Q: What does r2SCAN+rVV10 give for one Sc atom on a substrate-free 1H-WS2 single layer with an isolated S vacancy in the upper atomic plane of S (at its adsorption site for approach from above, sheet supercell of 80 atoms)?
A: The HOMO level, with the atom-side vacuum level as zero is -4.92 eV and the E_LUMO vs. vacuum level on the side with the atom is -4.27 eV.

Task: estimate the r2SCAN result for a hydrogen interstitial defect (H_i) in sinoite (N2OSi2) (charge state +1) (remark: such values missed their lab check; the frozen core may make Si's shifts 10 to 20% too large).
Answer: initial-state E_B(defective) − E_B(pristine) for Si 2p, averaged over 2 atoms 2.2 Å from the defect center 1.21 eV, Si 2p binding energy shift relative to defect-free bulk in the initial-state approximation (single atom 2.3 Å from the defect centre) 1.23 eV, Si 2p binding energy shift relative to defect-free bulk in the initial-state approximation (single atom 3.0 Å from the defect centre) 0.72 eV and initial-state E_B(defective) − E_B(pristine) for Si 2p, averaged over 2 atoms 3.2 Å from the defect center 0.62 eV

Q: What does ωB97M-V//r2SCAN+rVV10 give for the reaction O-H* + Cu(acac)2 → O-Cu(acac)* + Hacac (first ligand exchange) on α-cristobalite SiO2(101) with 4.9 Q3 silanols (single Si-OH) per nm² (in-plane supercell area 1.63 nm²) (remark: r2SCAN+rVV10 missed its lab check on barriers)?
A: The activation energy with respect to the adsorbed reactant is 0.38 eV, the apparent barrier referenced to separated reactants is -1.06 eV, the reverse activation energy from the adsorbed products is 0.05 eV and the overall activation energy, largest rise from any state to a later one, with desorption included is 1.55 eV.

Task: estimate the r2SCAN on HSE06 geometries result for interstitial C in 4H-SiC in P63mc (4H polytype, charge 0, spin 1, about Cs symmetry).
Answer: total spin population on the C atoms 1.62 electrons and total spin population on the Si atoms 0.38 electrons

Task: estimate the RPBE//r2SCAN+rVV10 result for the removal of one surface atom as TiH(g) on TiN (100) surface, bare before adsorption, with 11.2 × 10¹⁴ H atoms/cm² adsorbed (0.71 nm² slab cell) (remark: not checked against measurements; a rebuilt layer, which a real surface needn't reach; an upper bound).
Answer: ΔE_removal at the most favorable site found, with any ligands drawn from the surface 6.64 eV

Q: What does harmonic transition-state theory on r2SCAN+rVV10//rev-vdW-DF2 give for SiH3OC(CH3)(CHC(CH3)(O))* → SiH2OC(CH3)(CHC(CH3)(O))* + H* on the Si-terminated (011) surface of MnP-type RhSi (b < a < c) (remark: the same calculation in rev-vdW-DF2 missed its lab check on barriers; the saddle is mainly another motion than the bond's breaking)?
A: The log₁₀(k_−1/s⁻¹), reverse step, per site with θ = 1 for each reacting adsorbate, T = 300 °C is -2.5 and the log10 of the fraction of gas-phase collisions with the surface that lead to reaction at 300 °C is 0.0.

Task: estimate the r2SCAN result for a Zn atom (bonded to 3 O; to 4 O without the defect; 1.76 Å from the defect) at an O vacancy (charge 0; the missing O was bonded to 3 In and 1 Zn; nearest metals Zn at 1.8 Å, In at 2.0 Å, In at 2.5 Å, In at 2.7 Å and Zn at 2.8 Å) in indium zinc oxide (amorphous, 1 In per 1 Zn) (remark: not checked against measurements; a learned potential made the glass; with the core hole its sign may differ).
Answer: initial-state Zn 1s core-level shift (CLS) from the mean Zn binding energy in the defect-free film 0.66 eV and Zn 1s BE shift (initial state only, same atom, defective minus pristine) 0.86 eV

Q: What does r2SCAN give for a Ga dangling bond (backed by three As) with added H near the interface of HfO2 on GaAs(110) (0.9 Å below interface 1 on the GaAs side, top HfO2/GaAs(110) interface) (remark: one site in one model; a lower structure may be missing; not checked against measurements)?
A: The passivation reaction energy relative to H2 molecules, with the Fermi level at GaAs midgap (negative if exothermic) is -0.52 eV.